DFT results

Crystal & System & Functional & Remark & Reactive adsorption energy from the gas (negative if exothermic) [eV] \\
\hline
GaMe3 adsorbed on bare tetragonal W2N(001), of the β-Mo2N type & coverage 0.68 per nm², reacted: split into GaCH3 (on W) and 2 × CH3 (on W), 2 Ga-C bonds opened & vdW-DF2 & the same calculation in r2SCAN+rVV10 missed its lab check; the surface is metastable, as it has a lower form; other products may be lower & -2.66 \\
CF$_2$ on Si(111) whose top Si atoms each carry one F & coverage 0.87 per nm², reacted: CF3 (with F from the surface, on Si) & RPBE-D3//r²SCAN+rVV10 & not checked against measurements; an idealized termination; other products may be lower & -1.03 \\
H$_2$O$_2$ on the bare In$_2$O$_3$(111) surface, bixbyite structure & coverage 0.56 per nm², reacted: split into O2H (on In) and H (on O), 1 O-H bond opened & rev-vdW-DF2//r²SCAN+rVV10 & other products may be lower & -1.86 \\
ClF3 adsorbed on bare β-Si3N4(0001) & coverage 0.67 per nm², reacted: split into Cl (on N) and 3 × F (on Si), 3 Cl-F bonds opened & r²SCAN+rVV10 & not checked against measurements; the surface is metastable, as it has a lower form & -12.82 \\
Cl2 adsorbed on bare GaAs(110) & coverage 0.74 per nm², reacted: split into Cl (on As) and Cl (on Ga), 1 Cl-Cl bond opened & RPBE-D3//r²SCAN+rVV10 & the same calculation in r2SCAN+rVV10 missed its lab check; other products may be lower & -3.15 \\
F$_2$ adsorption on clean P4_2/mnm TiO$_2$(110) & coverage 0.87 per nm², reacted: split into 2 × F (on Ti), 1 F-F bond opened & HSE06-D3//r²SCAN+rVV10 & not checked against measurements; depends on the slab's thickness; other products may be lower & -1.35 \\
Ti(OiPr)4 adsorbed on Si0.5Ge0.5(100)-(2×1), with one Cl on each dimer atom & coverage 0.41 per nm², reacted: split into TiC9H21O3Cl (with Cl from the surface, unbound) and C3H7O (on Si), 1 Ti-O bond opened & HSE06-D3//r²SCAN+rVV10 & not checked against measurements; one random arrangement of the alloy; other products may be lower & -1.09 \\
CF adsorbed on bare monoclinic HfO2(-111) & coverage 0.76 per nm², reacted: split into C (on Hf and O) and F (on Hf), 1 C-F bond opened & r²SCAN+rVV10 & not checked against measurements; other products may be lower & -3.98 \\
acetic acid adsorbed on amorphous Ta2O5 with 4.7 OH per nm² & coverage 0.79 per nm², reacted: split into C2H3O2 (on Ta) and H (on O), 1 O-H bond opened & HSE06-D3//r²SCAN+rVV10 & not checked against measurements; one small patch, and a learned potential made the glass; the surface is metastable, as it has a lower form; other products may be lower & -1.50 \\
CF2 adsorbed on bare IrO2(110) & coverage 0.83 per nm², reacted: split into CF (on Ir and O) and F (on Ir), 1 C-F bond opened & rev-vdW-DF2 & the same calculation in r2SCAN+rVV10 missed its lab check; the thin slab distorts; other products may be lower & -4.38 \\
AlMe2(OiPr) adsorbed on fluorinated rutile SnO2(110), with 4.7 terminal F and 4.7 bridging F per nm² & coverage 0.78 per nm², reacted: split into AlC3H7O (on F and O) and C2H6 (unbound), 2 Al-C bonds opened and 1 C-C bond formed & r²SCAN+rVV10 & not checked against measurements; electrons probably enter the slab's conduction band, so it's sensitive to the cell and method; depends on the slab's thickness; counts from the monomer, though the vapour can be largely dimers; other products may be lower & -3.91 \\
RuO4 adsorbed on bare Ti(0001) & coverage 0.84 per nm², reacted: split into RuO (on Ti) and 3 × O (on Ti), 3 Ru-O bonds opened & r²SCAN+rVV10 & this method missed its lab check; the slab's magnetism is unchecked; the slab's magnetism is probably much exaggerated; other products may be lower & -19.64 \\